Simulation summary

Q: What does BEEF-vdW on rescaled rev-vdW-DF2 geometries give for subsurface interstitial O under the Al-terminated γ-TiAl(110) surface (indices of the four-atom cell, the most weakly bound atom of an adsorbed layer of 4.4 O atoms/nm² (3 per cell), with the others left on the surface, most stable site 2.15 to 5 Å deep) (remark: the same calculation in rev-vdW-DF2 missed its lab check on pure metals)?
A: The energy with respect to surface-adsorbed O is 0.85 eV.